Task: estimate the HSE06 result for Cu2Ga4S6IBr in P1.
Answer: volume 22.4 Å³ per atom

Q: What does PET-MAD-S 1.6 (machine-learned potential) give for AuAl in Cmcm?
A: The volume is 17.0 Å³ per atom.

Q: What does SevenNet-l3i5 (machine-learned potential) give for InGa6P4Sb3 in Cm (+0.5% [010] uniaxial strain)?
A: The volume is 25.1 Å³ per atom.

Task: estimate the PBEsol result for LaAu in R-3m.
Answer: volume 28.5 Å³ per atom

Task: estimate the r2SCAN+D3(BJ) result for Ca2Al2S5 in P-3m1.
Answer: volume 22.2 Å³ per atom

Task: estimate the r2SCAN result for TiVWCo9 in R3m (-3.6% biaxial strain in the (11-20) plane).
Answer: volume 10.5 Å³ per atom

Q: What does PBEsol give for Y2TiCu6 in P6/mmm?
A: The volume is 15.8 Å³ per atom.

Q: What does PBEsol give for SrAgO2 in P4/mmm?
A: The volume is 14.6 Å³ per atom.